{"compound": "indium metal", "space_group": "I-43d, No. 220", "system": "(001)-oriented surface, 7.3 Å film", "method": "r2SCAN meta-GGA", "remark": "doubtful", "work function φ [eV]": 4.09, "experiment": "In (tetragonal, In type, I4/mmm): work function 4.08 eV"}
{"compound": "ordered Si0.5Ge0.375Sn0.125", "space_group": "P3m1, No. 156", "system": "neutral Si monovacancy (VSi) (next to 1 Si and 3 Sn), 32-atom cell", "method": "GFN1-xTB (tight binding)", "calculated highest occupied to lowest unoccupied eigenvalue gap [eV]": 0.000}
{"compound": "Mo2SSe3", "space_group": "P3m1", "system": "Bi substituting for Mo (next to 6 Se), 1 in 8", "method": "PBE+D3(BJ)", "unit cell dimension a [Å]": 3.302, "unit-cell edge length c [Å]": 12.67, "average distance from the dopant site to its 6 nearest neighbors [Å]": 2.800, "relative change in volume per atom [%]": 4.495}
{"compound": "LiSi2N3", "space_group": "Cmc2_1, No. 36", "system": "(110)-oriented surface, 9.2 Å film", "method": "DFT (PBE)", "specific surface energy [J/m²]": 1.63}